Simulation summary

Ti4MoIr3 (space group I4/mmm, no. 139), neutral missing iridium atom (site 1 of 2), 32 atoms/cell / mBEEF / electronic DOS in a window of about ±0.4 eV centered on the Fermi energy: 0.536 states/eV per atom
In6P3As2Sb (space group P1), Te substituting for As, 1 in 6 / HSE06 (remark: doubtful) / substitution energy E_sub: 0.8 eV
CoAl5(11-20) (space group P-3m1, no. 164), t_film = 8.4 Å / HSE06 (remark: doubtful: it includes the strain energy of another functional's geometry) / surface energy: 1.2 J m⁻²
TiMo2Ga2(100) (space group P4/mbm, no. 127), t_film = 10.0 Å / r2SCAN / surface energy: 2.8 J m⁻²
SnSi7C2 (space group Cm, no. 8), neutral lithium at an interstitial site, 30-atom simulation cell, with respect to the elemental phases / HSE06 (remark: doubtful: it includes the strain energy of another functional's geometry) / defect formation enthalpy ΔH_f: 0.4 eV
W2MoSiC4 (space group P3m1, no. 156), neutral silicon antisite on the molybdenum site, 32-atom simulation cell, with respect to the elemental phases / PBEsol / defect formation enthalpy ΔH_f: -0.2 eV
Ca2MnO4(010) (space group Pbam, no. 55), t_film = 9.2 Å / HSE06 / surface energy: 1.7 J m⁻²
Na2ScSbTe4 (space group P2/m, no. 10), titanium atom occupying an antimony lattice site, 1 of 4 replaced / r²SCAN+rVV10 / substitution energy E_sub: -1.7 eV
MgHfNi4 (space group F-43m, no. 216), neutral hafnium antisite on the magnesium site, 24 atoms/cell / LDA / electronic DOS in a window of about ±0.4 eV centered on the Fermi energy: 0.757 states/eV per atom
SnGe3Te4 (space group Pm, no. 6), neutral hydrogen at an interstitial site, 32-atom simulation cell, with respect to the elemental phases / r²SCAN+SOC (remark: doubtful: it includes the strain energy of another functional's geometry) / defect formation enthalpy ΔH_f: 1.1 eV
TiCu3O4 (space group P2/m, no. 10), neutral missing copper atom (site 1 of 3), 32 atoms/cell / PBEsol / electronic DOS in a window of about ±0.4 eV centered on the Fermi energy: 0.393 states/eV per atom / spin polarisation of the electronic states near the Fermi level: 4.21 % / total spin magnetic moment of the cell: 2.962 μ_B / max. atomic spin moment m_s: 0.413 μ_B
Zr3TiO8(010) (space group Cmmm, no. 65), t_film = 10.2 Å / HSE06 / theoretical bandgap energy: 3.3 eV
TlCdF2Br (space group P4mm), sheet, 1 layer / LDA (remark: doubtful) / ionization potential: 3.1 eV
Sr3Ga2O6(101) (space group I4/mmm, no. 139), t_film = 11.3 Å / vdW-DF2 / theoretical smallest valence-to-conduction band gap at the same k-point: 1.896 eV
HfZrTa2Se8 (space group C2/m, no. 12) / r2SCAN (remark: doubtful: it includes the strain energy of another functional's geometry) / formation energy from the elements: -1.2 eV per atom
HfZrS2Te2, neutral missing zirconium atom in a sheet, 36-atom simulation cell, with respect to the elemental phases / PET-OMat-S (machine-learned potential) / defect formation enthalpy ΔH_f: 6.1 eV
Rb2PdH6 (space group Fm-3m), neutral H interstitial, 36-atom cell / PBEsol / total spin magnetic moment of the cell: 1 μ_B / max. atomic spin moment m_s: 0.168 μ_B
YSc4GaN6 (space group P2/m, no. 10), neutral missing nitrogen atom (site 4 of 4), 24-atom simulation cell, with respect to the elemental phases / LAK (remark: doubtful: it includes the strain energy of another functional's geometry) / defect formation enthalpy ΔH_f: 4.4 eV
NbWV2O8 (space group Cm) / HSE03 / max. atomic spin moment m_s: 1.751 μ_B
LaFAt2 (space group R3m), sheet, 2 layers / HSE06+D3 (remark: doubtful: the result may have an error that comes from the set-up or the analysis) / CBM depth below vacuum: 3.2 eV
Rh2CoSn(100) (space group I4/mmm, no. 139), t_film = 4.0 Å / PBEsol / mean nearest-neighbour (NN) spacing: 2.547 Å / slab thickness d between the centres of the outermost atoms: 2.777 Å / closest atom–atom distance: 2.495 Å
Ti3AgS6 (space group P-31c), neutral Ti interstitial, 40-atom cell / r2SCAN / electronic DOS in a window of about ±0.4 eV centered on the Fermi energy: 0.566 states/eV per atom
diamond cubic Sn, molybdenum substitutional, 1 of 32 replaced / r²SCAN+rVV10 (remark: doubtful: the average over energy may be far from the value at the Fermi level itself, and can even change the other way) / electronic DOS in a window of about ±0.4 eV centered on the Fermi energy: 0.102 states/eV per atom / spin polarisation of the electronic states near the Fermi level: 31.93 %
Pt6CuIn (space group P4/mmm), neutral Pt vacancy (next to 4 Cu and 8 Pt), 32-atom cell, from the pure elements / PET-OMAD-S (machine-learned potential) / defect formation enthalpy ΔH_f: 1.7 eV